DFT results

Calculations on the Mössbauer signal from 193Ir nuclei in Al$_{3}$Ca$_{2}$Ir [P6$_{3}$/mmc] with r2SCAN yield a chemical isomer shift of Ir relative to iridium metal of 0.39 mm/s. Calculations on the Mössbauer signal from 193Ir nuclei in Ge$_{4}$IrLa$_{2}$Rh [Amm2] with r2SCAN yield a chemical isomer shift of Ir relative to iridium metal of 0.40 mm/s. Calculations on the 193Ir Mössbauer spectrum of La2MgIr2 [Immm] with r2SCAN yield a chemical isomer shift of Ir relative to iridium metal of 1.70 mm/s. With r2SCAN, we obtain for the Mössbauer signal from 193Ir nuclei in InIrLa [Pnma] a chemical isomer shift of Ir relative to iridium metal of 1.00 mm/s. With r2SCAN, we obtain for the Mössbauer signal from 193Ir nuclei in Al$_{4}$IrLa [Pmma] a chemical isomer shift of Ir relative to iridium metal of 0.72 mm/s. With r2SCAN, we obtain for the Mössbauer signal from 193Ir nuclei in Co$_{4}$IrSc$_{5}$ [P4/mmm] a chemical isomer shift of Ir relative to iridium metal of 1.26 mm/s. With r2SCAN, we obtain for the Mössbauer signal from 193Ir nuclei in In$_{7}$Ir$_{2}$La [I4/mmm] a chemical isomer shift of Ir relative to iridium metal of -0.19 mm/s. With r2SCAN, we obtain for the Mössbauer signal from 193Ir nuclei in Fe$_{8}$Ir [I4/mmm] a chemical isomer shift of Ir relative to iridium metal of 0.72 mm/s. With r2SCAN, we obtain for the Mössbauer signal from 193Ir nuclei in IrMnPd$_{6}$ [Fm$\bar{3}$m] a chemical isomer shift of Ir relative to iridium metal of 0.17 mm/s. Calculations on the Mössbauer signal from 193Ir nuclei in Ba$_{2}$IrRuSi$_{2}$ [P$\bar{4}$m2] with r2SCAN+rVV10 yield a chemical isomer shift of Ir relative to iridium metal of 0.22 mm/s. Calculations on the 193Ir Mössbauer spectrum of Ir2ZnB [P63/mmc] with r2SCAN yield a chemical isomer shift of Ir relative to iridium metal of -0.38 mm/s. Calculations on the Mössbauer signal from 193Ir nuclei in IrNb$_{6}$Ru [Pm$\bar{3}$] with r2SCAN yield a chemical isomer shift of Ir relative to iridium metal of 1.71 mm/s and a quadrupolar splitting for Ir of 0.00 mm/s. Calculations on the Mössbauer signal from 193Ir nuclei in GaIrMnNb [F$\bar{4}$3m] with r2SCAN yield a chemical isomer shift of Ir relative to iridium metal of 0.64 mm/s. With r2SCAN, we obtain for the Mössbauer signal from 193Ir nuclei in Co$_{4}$FeIr [P4/mmm] a chemical isomer shift of Ir relative to iridium metal of 0.14 mm/s. Calculations on the 193Ir Mössbauer spectrum of Y2Ir2Ag [Immm] with r2SCAN yield a chemical isomer shift of Ir relative to iridium metal of 1.73 mm/s. Calculations on the Mössbauer signal from 193Ir nuclei in BInIr$_{2}$Ni [P4/mmm] with r2SCAN yield a chemical isomer shift of Ir relative to iridium metal of -1.08 mm/s. Calculations on the Mössbauer signal from 193Ir nuclei in B$_{2}$CoIr$_{2}$Lu [Cmmm] with r2SCAN yield a chemical isomer shift of Ir relative to iridium metal of 0.20 mm/s. Calculations on the 193Ir Mössbauer spectrum of Mo2Rh5Ir [Amm2] with r2SCAN yield a chemical isomer shift of Ir relative to iridium metal of 1.02 mm/s. With r2SCAN, we obtain for the Mössbauer signal from 193Ir nuclei in CuIn$_{4}$Ir [P4/mmm] a chemical isomer shift of Ir relative to iridium metal of -0.04 mm/s. With r2SCAN, we obtain for the Mössbauer signal from 193Ir nuclei in Ga$_{5}$IrTi$_{6}$ [Immm] a chemical isomer shift of Ir relative to iridium metal of 1.26 mm/s. Calculations on the Mössbauer signal from 193Ir nuclei in CoFeIrRh [Pmmm] with r2SCAN yield a chemical isomer shift of Ir relative to iridium metal of 0.58 mm/s. Calculations on the Mössbauer signal from 193Ir nuclei in Al$_{4}$IrLaSi$_{2}$ [P4/mmm] with r2SCAN yield a chemical isomer shift of Ir relative to iridium metal of 0.98 mm/s. Calculations on the Mössbauer signal from 193Ir nuclei in Ir$_{2}$Y$_{3}$Zn [P4/mmm] with r2SCAN yield a chemical isomer shift of Ir relative to iridium metal of 1.52 mm/s. With r2SCAN, we obtain for the Mössbauer signal from 193Ir nuclei in In$_{3}$IrLa [Pnma] a chemical isomer shift of Ir relative to iridium metal of -0.29 mm/s.